crystal; space group; system; method; result; lab value
orthorhombic Mg₂PbSe₄Sn; No. 25; -; r²SCAN+rVV10; hole effective mass mh* harmonically averaged over directions 0.327 m0; -
K2MgGeSeS3; Cm; -; PBEsol; static dielectric constant 8.4; -
Heusler Co₂ScSn; -; -1.5% biaxial strain in the (001) plane; r²SCAN; net spin moment 0.28 μ_B/atom; unstrained Co2ScSn (Fm-3m): saturation moment per atom = 0.255 μB (at 4.2 or 5 K)
orthorhombic Cu₂O₃Pb; No. 65; on the lattice of BaCu2O3; r²SCAN; "average nearest-neighbor distance ⟨dNN⟩ 2.036 Å; Pb-site bond length averaged over the 8 nearest neighbours 2.783 Å"; -